formula & system & method & work function [eV] \\
\hline
post-perovskite NaIrO$_3$ & (0 1 0) surface plane & r2SCAN meta-GGA & 2.28 \\